DFT results

| crystal | case | functional | remark | C_Q(¹⁷O) [MHz] |
|---|---|---|---|---|
| glassy InGaZnO<sub>4</sub> | O atom (bonded to 1 In, 1 Ga and 1 Zn; 2.93 Å from the defect) at an O vacancy (charge 0; the missing O was bonded to 2 Ga and 1 Zn; nearest metals Ga at 1.6 Å, Ga at 1.6 Å, Zn at 2.0 Å, Zn at 3.8 Å and In at 3.8 Å) | HSE06 on r²SCAN geometries | such values missed their lab check; a learned potential made the glass | 5.89 |